Simulation summary

CH<sub>3</sub>CHC(C)O(ads) → CH<sub>2</sub>CHC(C)O(ads) + H(ads) on the Ru(10-15) surface
functional: rev-vdW-DF2
remark: this method missed its lab check
activation barrier relative to the adsorbed reactant: 0.43 eV

reaction Ti(cyclo[CCHCHCHCHCH])(C6H6)* → Ti(C6H6)* + cyclo[CCHCHCHCHCH]* on Si-terminated C49-TiSi2(021) (axes a < c < b)
functional: optB88-vdW//rev-vdW-DF2
remark: the same calculation in rev-vdW-DF2 missed its lab check
activation barrier relative to the adsorbed reactant: 0.45 eV

reaction RhCp(CO)2* → Rh(CO)2* + (Cp)* on Rh(111)
functional: r2SCAN+rVV10//rev-vdW-DF2
remark: the same calculation in rev-vdW-DF2 missed its lab check; it probably has a faster way to split; DFT didn't follow the whole path; the slab's lower magnetic state isn't used
activation barrier relative to the adsorbed reactant: 0.42 eV
apparent activation energy relative to the gas-phase reactant: -3.22 eV

CHCO(ads) → CHC(ads) + O(ads) on the Mo(321) surface
functional: RPBE//rev-vdW-DF2
activation barrier relative to the adsorbed reactant: 0.45 eV

MoO(NH<sub>3</sub>)* → Mo(NH<sub>3</sub>)* + O* on the Mo/N-terminated β-Mo<sub>2</sub>N(001) surface
functional: RPBE//rev-vdW-DF2
activation barrier relative to the adsorbed reactant: 1.08 eV

step Al(acac)_ad → Al_ad + acac_ad on the Co(0001) slab, acac: acetylacetonate
functional: r2SCAN+rVV10//rev-vdW-DF2
remark: the same calculation in rev-vdW-DF2 missed its lab check; the barrier may be far too high, as the path may not begin at the reactant's lowest pose
activation barrier relative to the adsorbed reactant: 1.89 eV

reaction Ni(iPr-dad)* → Ni* + iPr-dad* on Si-terminated NiSi2(111), iPr-dad: 1,4-diisopropyl-1,4-diazabutadiene
functional: rev-vdW-DF2
remark: this method missed its lab check; the saddle has no imaginary mode on a rigid slab; the barrier may be too low, as DFT didn't follow the whole path
activation barrier relative to the adsorbed reactant: 0.65 eV

the reaction MoOI4* → MoI4* + O* on Si-terminated hexagonal MoSi2(10-11)
functional: rev-vdW-DF2
remark: this method missed its lab check; the saddle has no imaginary mode on a rigid slab; further bonds break past the saddle
activation barrier relative to the adsorbed reactant: 0.28 eV
apparent activation energy relative to the gas-phase reactant: -3.71 eV

reaction Ru(chd)(CO)3* → Ru(cyclo[CH2CHCHCHCHCH])(CO)3* + H* on Al-terminated RuAl(100), chd: 1,3-cyclohexadiene
functional: rev-vdW-DF2
remark: this method missed its lab check; an adsorbed state has a lower form, perhaps behind a barrier; the barrier may be too low, as DFT didn't follow the whole path
activation barrier relative to the adsorbed reactant: 0.70 eV

decomposition of surface-bound SiBr<sub>3</sub>CH<sub>3</sub> to surface-bound SiBr<sub>3</sub> and CH<sub>3</sub> on silicon-terminated tetragonal WSi<sub>2</sub>(112)
functional: rev-vdW-DF2
remark: this method missed its lab check
activation barrier relative to the adsorbed reactant: 1.46 eV
apparent activation energy relative to the gas-phase reactant: 0.94 eV

TaN(10-11) surface reaction Ta(NH)F<sub>5</sub>* → Ta(NH)F<sub>4</sub>* + F* (ε phase, N-terminated slab)
functional: optB88-vdW//rev-vdW-DF2
remark: the same calculation in rev-vdW-DF2 missed its lab check; the barrier may be far too high, as the path may not begin at the reactant's lowest pose
activation barrier relative to the adsorbed reactant: 0.54 eV

CCCH<sub>2</sub>O(ads) → CCCHO(ads) + H(ads) on the Cu(111) surface
functional: RPBE//rev-vdW-DF2
activation barrier relative to the adsorbed reactant: 1.10 eV